First-principles data

With r²SCAN, we obtain for the (011) surface of HfNF [Fdd2] a surface energy of 1.1 J/m2.

Calculations on the (111) surface of LiLu₂Os [Fm-3m, no. 225] with r²SCAN yield a surface energy of 1.3 J/m2.

Calculations on the (010) surface of niobium(V) oxychloride [C2/c, no. 15] with r2SCAN+rVV10 (remark: perhaps lowered by a distortion) yield a surface energy of 0.2 J/m2.

With GGA-PBE, we obtain for the (010) surface of YRh [Cmcm, no. 63] a surface energy of 1.0 J/m2.